First-principles data

Task: estimate the r2SCAN+rVV10 result for bis(N,N'-diisopropylacetamidinato)manganese adsorbed on hydroxylated α-Al2O3(0001), with 15.3 bridging OH per nm² (0.73 intact molecules per nm²) (remark: not checked against measurements).
Answer: E_slab+ads − E_slab − E_ads,free -1.27 eV

Q: What does DFT-HSE06 give for MoSi₂N₄ (monolayer, freestanding) with Si in place of one inner N atom (remark: the same atoms are lower as another defect; such sites, shapes and spins missed their lab check)?
A: The total spin moment, charge state +1 is 2 μ_B, the total spin moment, charge state 0 is 1 μ_B and the total spin moment, charge state -1 is 0.0 μ_B.

Task: estimate the DFT-r2SCAN result for a Zn atom (bonded to 4 O at 1.93 to 2.09 Å) in amorphous indium gallium zinc oxide with an atomic ratio of In:Ga:Zn = 1:3:2 (defect-free quenched configuration #1) (remark: such values missed their lab check; a learned potential made the glass; the sign means little, as η is near 1).
Answer: QCC C_Q for Zn-67 19.2 MHz and EFG tensor asymmetry 0.91

Q: What does DFT-HSE06 give for interstitial O in amorphous In-Ga-Zn oxide (In:Ga:Zn = 3:2:1) (at a site where it rests at charge 0 as a peroxide ion, with O bonded to In at 2.10 Å, In at 2.12 Å, and O bonded to Zn at 2.18 Å, In at 2.21 Å, Fermi level at the conduction band minimum, against ½O2) (remark: a learned potential made the glass; not checked against measurements, and a related check on crystals missed; a single hole may be bound too weakly; one site in one model; a lower form of another sort isn't counted)?
A: The E^f (q = -1) is 0.44 eV.